GePtTa [P2_1/m, no. 11] was studied in r2SCAN meta-GGA (remark: without LO-TO splitting), where its highest optical phonon frequency at Γ equals 245 cm^-1.